Computed values

DD-RSH-CAM run on MgAl2O4 spinel in Fd-3m, La on Mg's site (remark: this charge state isn't settled) finished: distance from the La atom to its nearest neighbour, O (charge +1) = 2.16 Å, displacement of the La atom from the lattice site (charge +1) = 0.01 Å
HSE06 run on t-hafnium oxide, hafnium-site lanthanum (remark: this charge state isn't settled) finished: distance from the La atom to its nearest neighbour, O (charge +1) = 2.31 Å, displacement of the La atom from the lattice site (charge +1) = 0.05 Å, distance from the La atom to its nearest neighbour, O (charge -1) = 2.33 Å, displacement of the La atom from the lattice site (charge -1) = 0.02 Å, distance from the La atom to its nearest neighbour, O (charge -2) = 2.35 Å, displacement of the La atom from the lattice site (charge -2) = 0.07 Å
HSE06 run on alpha-quartz GeO2 in P3121, La on Ge's site (remark: this charge state isn't settled) finished: distance from the La atom to its nearest neighbour, O (charge +3) = 2.15 Å, displacement of the La atom from the lattice site (charge +3) = 2.05 Å, distance from the La atom to its nearest neighbour, O (charge +1) = 2.19 Å, displacement of the La atom from the lattice site (charge +1) = 1.47 Å, distance from the La atom to its nearest neighbour, O (charge -1) = 2.22 Å, displacement of the La atom from the lattice site (charge -1) = 0.31 Å
DD-RSH-CAM run on cubic yttrium oxide, yttrium-site lanthanum, at the 8a Wyckoff position with 6 O nearest neighbours, average distance 2.28 Å (remark: this charge state isn't settled) finished: distance from the La atom to its nearest neighbour, O (charge -2) = 2.40 Å, displacement of the La atom from the lattice site (charge -2) = 0.17 Å
HSE06 run on Dy2O3 in Ia-3, La on Dy's site, on the 8a site with 6 O neighbours at a mean 2.28 Å (remark: this charge state isn't settled) finished: distance from the La atom to its nearest neighbour, O (charge +1) = 2.34 Å, displacement of the La atom from the lattice site (charge +1) = 0.03 Å, distance from the La atom to its nearest neighbour, O (charge 0) = 2.37 Å, displacement of the La atom from the lattice site (charge 0) = 0.00 Å, distance from the La atom to its nearest neighbour, O (charge -1) = 2.38 Å, displacement of the La atom from the lattice site (charge -1) = 0.14 Å
DD-RSH-CAM run on ferroelectric lithium tantalate, tantalum-site lanthanum finished: distance from the La atom to its nearest neighbour, O (charge +4) = 2.24 Å, displacement of the La atom from the lattice site (charge +4) = 0.40 Å, distance from the La atom to its nearest neighbour, O (charge +2) = 2.18 Å, displacement of the La atom from the lattice site (charge +2) = 0.30 Å, distance from the La atom to its nearest neighbour, O (charge -2) = 2.23 Å, displacement of the La atom from the lattice site (charge -2) = 0.16 Å
DD-RSH-CAM run on hafnium silicate in I41/amd, tetragonal, silicon-site lanthanum finished: distance from the La atom to its nearest neighbour, O (charge +3) = 2.04 Å, displacement of the La atom from the lattice site (charge +3) = 1.25 Å, distance from the La atom to its nearest neighbour, O (charge +2) = 2.12 Å, displacement of the La atom from the lattice site (charge +2) = 0.70 Å, distance from the La atom to its nearest neighbour, O (charge +1) = 2.12 Å, displacement of the La atom from the lattice site (charge +1) = 0.70 Å